Task: estimate the r²SCAN+rVV10 result for BiSb7Te12 in C2/m.
Answer: formation enthalpy -0.15 eV per atom

Q: What does r²SCAN+U give for the (101) surface of Rb2CrF5 in Pnma (ending in Rb over 2 F, from the bulk band edges)?
A: The CBM depth below vacuum is 1.63 eV.

Task: estimate the r²SCAN+rVV10 result for the (10-1) surface of C14H18O12S2Zn in P-1 (ending in O (out of CH2O2S) over H2O (out of H4O), 2 H (out of H4O), CH2OS (out of CH2O2S) and C).
Answer: vertical relaxation of surface oxygen (negative towards the centre of the slab) 0.01 Å

Q: What does r2SCAN meta-GGA give for a self-trapped hole in La6WO12 in R-3?
A: The self-trapping energy E_ST is 0.69 eV, the trap level above the valence band edge is 2.01 eV and the lattice distortion energy is 1.32 eV.

Q: What does r²SCAN with HSE06 band edges give for an O self-interstitial in ZrPdBi2O6 in C2 (growth conditions most conducive to defect formation) (remark: further charges may be stable)?
A: The formation energy with the Fermi level at midgap is 0.69 eV.

Task: estimate the HSE06 hybrid DFT result for N at the Te position in Ga2CuAsTe2 in I-4m2.
Answer: transition level ε(0/−) measured from the VBM 0.03 eV and transition level ε(0/−) measured down from the CBM 0.91 eV

Task: estimate the HSE06 hybrid DFT result for a (011)-oriented surface of LaNiO4 in P-1 (top layer O, then LaNi, from the bulk band edges).
Answer: ionization potential 6.14 eV

Q: What does HSE06 hybrid DFT give for a (0001)-oriented surface of 1T-ZrS2 (top layer S, then Zr, from the bulk band edges)?
A: The CBM depth below vacuum is 5.19 eV.

Q: What does DD-RSH-CAM give for N at the O position in Li2Rb2SiO4 in P-1 (2i position, fractional coordinates 0.14, 0.36, 0.61)?
A: The transition level ε(2+/+) measured from the VBM is 2.31 eV, the transition level ε(2+/+) measured down from the CBM is 5.93 eV, the transition level ε(+/0) measured from the VBM is 2.64 eV, the transition level ε(+/0) measured down from the CBM is 5.59 eV, the transition level ε(0/−) measured from the VBM is 4.85 eV and the transition level ε(0/−) measured down from the CBM is 3.38 eV.

Q: What does r2SCAN meta-GGA give for a neutral Y vacancy defect in monoclinic Y2O3 (under Y-rich conditions, 4i site with fractional coordinates 0.14, 0, 0.49)?
A: The formation energy without structural relaxation is 15.33 eV and the change in net magnetisation is 1 μB.

Task: estimate the r²SCAN+rVV10 result for Zn2TeSe in P-4m2.
Answer: closest Zn–Se contact distance 2.48 Å and closest Zn–Te contact distance 2.60 Å

Task: estimate the r²SCAN with HSE06 band edges result for a Zn self-interstitial in ZnMg3O4 in Pmmm (growth conditions most conducive to defect formation) (remark: further charges may be stable).
Answer: charge-state +2 formation energy (E_F at the VB maximum) -0.10 eV, charge-state +1 formation energy (E_F at the VB maximum) 3.90 eV and charge-state 0 formation energy (E_F at the VB maximum) 8.20 eV